Computed values

With HSE06-D3(BJ)//r²SCAN+rVV10, we obtain for the etch step (*Ge)SiH(OH)2 → *GeH + Si(OH)2(g) (Si(OH)2 leaving) on Ge(111):H (1 H per top Ge) (simulation cell of 1.25 nm²) (remark: r2SCAN+rVV10 missed its lab check on desorption) a reaction energy (to the separated products) of 1.99 eV and a desorption energy of the gaseous product of 0.33 eV.